Calculated properties

Within PET-OMat-S (machine-learned potential), the Ta-W-Ti compound Ta2WTi2 (I4mm, No. 107) is found to have a G_H of 24.12 GPa, a Hill-averaged Young's modulus of 68.75 GPa, a c11 of 194.8 GPa, a c12 of 140.6 GPa, a c13 of 133.1 GPa and a c33 of 176.2 GPa.
Within PET-OMAD-S (machine-learned potential), In4NP2As (Pmm2, No. 25) is found to have a G_H of 30.91 GPa, a Hill-averaged Young's modulus of 81.26 GPa, a VRH Poisson's ratio of 0.315, an empirically predicted hardness H_V of 4.667 GPa, a longitudinal sound speed in the polycrystalline material of 4.573 km/s and a transverse elastic wave velocity in the polycrystal of 2.379 km/s.
Within PET-OMat-S (machine-learned potential), CdAl2Te2Se2 (C2, No. 5) is found to have a G_H of 17.08 GPa, a Hill-averaged Young's modulus of 42.90 GPa, a VRH Poisson's ratio of 0.256, a longitudinal sound speed in the polycrystalline material of 3.386 km/s, a transverse elastic wave velocity in the polycrystal of 1.941 km/s and a Debye temperature from elastic wave velocities of 205.9 K.
Within PET-OMAD-S (machine-learned potential), La7YSe12 (C2) is found to have a G_H of 11.66 GPa, a Hill-averaged Young's modulus of 31.26 GPa, a highest Γ-point phonon frequency of the simulation cell of 204.0 cm-1, a formation energy referenced to the Fddd phases of La2Se3 and Y2Se3 of -2.419 meV/atom, a VRH Poisson's ratio of 0.340 and a longitudinal sound speed in the polycrystalline material of 3.120 km/s.
Within BEEF-vdW, CsZnAs (cesium zinc arsenide) (P4/nmm, No. 129) is found to have a G_H of 11.91 GPa, a Hill-averaged Young's modulus of 28.71 GPa, a c11 of 44.12 GPa, a c12 of 11.43 GPa, a c13 of 9.40 GPa and a c33 of 15.81 GPa.
Within PET-OMAD-S (machine-learned potential), the Ti-Ta-Pt compound TiTa2Pt (Ama2, No. 40) is found to have a G_H of 98.47 GPa, a Hill-averaged Young's modulus of 253.8 GPa, a VRH Poisson's ratio of 0.288, a longitudinal sound speed in the polycrystalline material of 4.649 km/s, a transverse elastic wave velocity in the polycrystal of 2.535 km/s and a Debye temperature from elastic wave velocities of 331.4 K.
the Sr-Ag-Al compound Sr2AgAl (P4/mmm, No. 123) was studied in MACE-MPA-0 (machine-learned potential), where its G_H equals 17.84 GPa, its Hill-averaged Young's modulus equals 43.80 GPa, its c11 equals 45.26 GPa, its c12 equals 13.45 GPa, its c13 equals 20.50 GPa and its c33 equals 41.97 GPa.
In5GaAs3Bi3 (P3m1, No. 156) was studied in PET-MAD-S 1.6 (machine-learned potential), where its G_H equals 20.23 GPa, its Hill-averaged Young's modulus equals 52.60 GPa, its c11 equals 72.09 GPa, its c12 equals 30.03 GPa, its c13 equals 27.22 GPa and its c33 equals 81.84 GPa.
Within MACE-MPA-0+D3(BJ) (machine-learned potential), Sb4O4SeS (Pm, No. 6) is found to have a G_H of 10.02 GPa, a Hill-averaged Young's modulus of 26.58 GPa, a highest Γ-point phonon frequency of the simulation cell of 538.0 cm-1 and a VRH Poisson's ratio of 0.326.
Mg2YSbO6 (R-3, No. 148) was studied in SevenNet-l3i5 (machine-learned potential), where its G_H equals 73.41 GPa, its Hill-averaged Young's modulus equals 186.3 GPa, its c11 equals 261.2 GPa, its c12 equals 90.44 GPa, its c13 equals 76.93 GPa and its c33 equals 208.8 GPa.
Within PBEsol, Cu4SnAs10 (copper tin arsenide) (R3m, No. 160) is found to have a G_H of 29.61 GPa, a Hill-averaged Young's modulus of 67.60 GPa, a c11 of 61.02 GPa, a c12 of -4.05 GPa, a c13 of 18.45 GPa and a c33 of 128.8 GPa.
Within MACE-MPA-0 (machine-learned potential), the Nb-Mo-Ag-Al compound Nb3Mo3AgAl (R3, No. 146) is found to have a G_H of 67.24 GPa, a Hill-averaged Young's modulus of 177.9 GPa, a c11 of 259.0 GPa, a c12 of 124.2 GPa, a c13 of 129.5 GPa and a c33 of 223.0 GPa.
Y5ScN6 (yttrium scandium nitride) (C2/m, No. 12) was studied in PET-MAD-S 1.6 (machine-learned potential), where its G_H equals 122.4 GPa, its Hill-averaged Young's modulus equals 288.8 GPa, its VRH Poisson's ratio equals 0.180, its longitudinal sound speed in the polycrystalline material equals 7.493 km/s, its transverse elastic wave velocity in the polycrystal equals 4.682 km/s and its Debye temperature from elastic wave velocities equals 633.9 K.
Within r2SCAN, K2PdCl4 (potassium palladium chloride) (P4/mmm, No. 123) is found to have a G_H of 9.18 GPa, a Hill-averaged Young's modulus of 23.00 GPa, a c11 of 33.60 GPa, a c12 of 5.88 GPa and a c13 of 8.54 GPa.
Within PET-OMat-S+D3(BJ) (machine-learned potential), AuS2Cl (C2221, No. 20) is found to have a G_H of 8.15 GPa, a Hill-averaged Young's modulus of 21.39 GPa and a VRH Poisson's ratio of 0.312.
Within r2SCAN, Na2Zn2GeSn (P-6m2, No. 187) is found to have a G_H of 18.67 GPa, a Hill-averaged Young's modulus of 46.35 GPa, a c11 of 106.5 GPa, a c12 of 25.93 GPa, a c13 of 25.20 GPa and a c33 of 18.37 GPa.